Calculated properties

## single Hf adatom at a densely packed step edge of Ag(100)
RPBE results
remark: the same calculation in r2SCAN+rVV10 missed its lab check on metal adatoms; the adatom is metastable, as it's lower once it enters or rearranges the surface
adsorption energy at the step's foot, from the free atom (negative if bound): -3.351 eV

## amorphous indium gallium zinc oxide with an atomic ratio of In:Ga:Zn = 10:1:1, O atom (bonded to 3 In and 1 Ga; 2.65 Å from the defect) at interstitial H (charge -1; as H on metal; nearest metals Zn at 1.9 Å, Ga at 2.0 Å, In at 2.1 Å, In at 3.1 Å and In at 3.1 Å)
HSE06 on r²SCAN geometries results
remark: such values missed their lab check; a learned potential made the glass; usually not the lowest form at this charge
quadrupole coupling C_Q of ¹⁷O: 2.21 MHz